DFT results

the reaction N2O* → N2* + O* on Mo(110) precovered with 2.3 acac per nm², 1.75 nm² cell, acac: acetylacetonate; harmonic transition-state theory on optB88-vdW//rev-vdW-DF2 (remark: the same calculation in rev-vdW-DF2 missed its lab check on clean surfaces' barriers; the layer rearranges into a higher form than its reference, and a lower one may exist; an adsorbed state may be short-lived; it may split as it lands; the layer has a lower arrangement that the search missed); log10 of the forward rate constant in s⁻¹ (200 °C): 13.0; log10 of the forward rate constant in s⁻¹ (300 °C): 13.1; log10 of the forward rate constant in s⁻¹ (400 °C): 13.1